Calculations on Ag2Co3 [No. 166] with MACE-MPA-0 (machine-learned potential) yield a stiffness matrix element C44 of 22.13 GPa, a Voigt-Reuss-Hill Poisson ratio ν_VRH of 0.354, a vL (polycrystal) of 4.394 km s⁻¹, a polycrystalline shear wave velocity of 2.091 km s⁻¹ and a Debye temperature derived from elastic moduli of 291.2 K.
With HSE06, we obtain for CdTe a calculated lowest direct band-gap energy E_dir of 1.293 eV. Measurements on it find a band gap of 1.44 eV (298 K).
With LDA, we obtain for CdHg4S5 [No. 119] a formation energy of -0.4 eV per atom.
Calculations on BrClCu2 [No. 156] (-0.8% equibiaxial strain in (0001)) with PBE yield an εzz (z normal to the (0001) plane) of 0.763 %.